Sn₃(BO₃)₂ (space group R-3c, rhombohedral) / r2SCAN+rVV10, averaged at 300 K / mean hole effective mass mh* 3.21 m0
NbS₂Cl₂ (space group C2/m, monoclinic) / r2SCAN+D4, averaged at 300 K / mean hole effective mass mh* 2.56 m0
La₂Cd₃Sn₃O₁₂ (space group P-1, triclinic) / r2SCAN, averaged at 300 K / mean hole effective mass mh* 1.55 m0
spinel cadmium aluminum selenide / r2SCAN+rVV10, averaged at 300 K / mean hole effective mass mh* 0.62 m0